## InGaZnO$_{4}$ in the amorphous phase, In atom (with a share of the trapped electrons; neighbours O at 2.15, 2.16, 2.19 and 2.20 Å; nearest metal Ga at 2.92 Å; 4.7 Å from the defect) at an O vacancy holding one H (charge -1; as H on metal; the missing O was bonded to 2 Ga and 1 Zn; nearest metals Ga at 1.9 Å, Zn at 2.5 Å, Ga at 2.9 Å, Ga at 3.1 Å and In at 3.6 Å)
LAK ΔSCF on r2SCAN geometries results
remark: not checked against measurements; a learned potential made the glass; metals trap two of the electrons, and in HSE06 such forms are almost never as stable as charge +1; includes a lasting rearrangement of the glass; without the cell's charged background, about 0.2 eV higher per unit of positive charge
core-level In 3d binding-energy shift (relative to its element's mean in the defect-free film): -0.18 eV